Simulation summary

[WC] MoSi4W, film, in (100) orientation,, ~8 Å slab cut parallel to {001} of the tetragonal parent structure, with As occupying the outermost Si sites: density of states within about 0.2 eV of the Fermi level = 0.726 states/eV per atom
[DFT (PBE)] HINi(11-20) surface (P6_3/mmc, No. 194), t_film = 4.4 Å (remark: doubtful): density of states within about 0.2 eV of the Fermi level = 0.348 states/eV per atom
[DFT (PBE)] NaCl-type ScSe(001) surface, t_film = 8.1 Å: density of states within about 0.2 eV of the Fermi level = 0.536 states/eV per atom
[DFT (PBEsol)] MnZn(110) surface (Pm-3m, No. 221), t_film = 4.2 Å: density of states within about 0.2 eV of the Fermi level = 1.400 states/eV per atom, spin polarisation near the Fermi level = -65.15 %, largest spin moment on one atom = 3.157 μB
[optB88-vdW] CN2Zr3(010) surface (Immm, No. 71), t_film = 6.9 Å: density of states within about 0.2 eV of the Fermi level = 0.301 states/eV per atom
[DFT (PBE)] NiSi, (001) film, about 11 Å thick, with Pt for the outermost Ni: density of states within about 0.2 eV of the Fermi level = 0.325 states/eV per atom
[DFT (PBEsol)] Cu3Au-type HfIr3: density of states within about 0.2 eV of the Fermi level = 0.674 states/eV per atom, mean Fermi velocity = 5.089 10⁵ m/s
[DFT (PBEsol)] NiSi2 (Fm-3m, No. 225): density of states within about 0.2 eV of the Fermi level = 0.304 states/eV per atom, mean Fermi velocity = 6.810 10⁵ m/s
[PBEsol+D3(BJ)] AuBe (P2_13, No. 198): density of states within about 0.2 eV of the Fermi level = 0.228 states/eV per atom
[DFT (PBEsol)] rock-salt LaP (Fm-3m, No. 225) (remark: doubtful): density of states within about 0.2 eV of the Fermi level = 0.101 states/eV per atom
[DFT (PBE)] TiWC (P3m1), (11-20) surface, 4.5 Å film: density of states within about 0.2 eV of the Fermi level = 0.752 states/eV per atom
[DFT (PBE)] Co2HfSi2 (I4/mmm, No. 139): density of states within about 0.2 eV of the Fermi level = 0.527 states/eV per atom